{"compound": "AlIn3AsSb3", "space_group": "P3m1", "method": "r2SCAN+SOC", "density of states within about 0.4 eV of the Fermi level [states/eV per atom]": 0.042}